First-principles data

Formula	Space group	System	Method	Result	experiment
PdNi$_2$Si$_2$	P4/mbm	-	DFT (r2SCAN)	a 6.544 Å; c-axis length 2.777 Å; ρ$_{calc}$ 7.819 g/cm3; average nearest-neighbor distance 2.380 Å; mean nearest-neighbour (NN) distance of nickel for a coordination number of 13 2.605 Å	-
Ca$_2$Sc$_2$Sb$_2$P	I4/mmm	-	DFT (r2SCAN)	a 4.878 Å; c-axis length 16.07 Å	-
delafossite LaCuO$_2$	-	Ta substitutional on La (TaLa), 1/8 substitution	DFT (r2SCAN)	a 3.800 Å; c-axis length 16.61 Å; doped-site bond distance d$_{avg}$, averaged over the 6 nearest neighbours 2.059 Å; change in average atomic volume -4.342 %	-
AgInTe$_2$	P2$_1$	-	DFT (r2SCAN)	a 7.903 Å; unit-cell parameter b 7.548 Å; c-axis length 9.187 Å; ρ$_{calc}$ 5.792 g/cm3; average nearest-neighbor distance 2.774 Å; ∠(a, c) of the conventional cell 90.19 deg	AgInTe2 (chalcopyrite, I-42d): density = 6.12 g/cm³ (X-ray)